DFT results

Formula, Space group, System, expt., Theory, Calculated band gap [eV]
Kr, Fm-3m, at 2 GPa, Kr (solid) at ambient pressure: band gap = 11.6 eV (between occupied and unoccupied single-particle bands), HSE06+D3, 8.85
orthorhombic Ag7In, "Fmmm, orthorhombic", lattice parameters set to Ag7Al values, -, DFT-HSE06, 0.00